Computed values

Q: What does r²SCAN+rVV10 give for the ligand transfer O* + NbF5 → O-NbF4* + F*, which hands F to a top Zr atom (originally bonded to 6 O) on unmodified (1̄11) face of monoclinic-phase ZrO₂ (lateral cell area of 1.33 nm²)?
A: The F-Zr separation at the saddle point (bond formed in the reaction) is 1.97 angstrom, the Nb-O separation at the saddle point (bond formed in the reaction) is 1.80 angstrom, the niobium-fluorine distance in the transition-state geometry, for the bond that breaks is 2.95 angstrom and the ω_imag at the TS, lower bound on its absolute value is 62 1/cm.